First-principles data

* HfTa2C3 [No. 10]: PET-OMat-S (machine-learned potential) shear modulus (Hill average) 190.3 GPa, Young's modulus (Hill average) 466.9 GPa, Poisson's ratio (Hill average) 0.227